First-principles data

compound & space group & method & ε1 at 633 nm & imaginary relative permittivity (2nk) at 633 nm \\
\hline
orthorhombic Y4Si7 & Pmm2, No. 25 & DFT-r2SCAN & -1.7 & 22 \\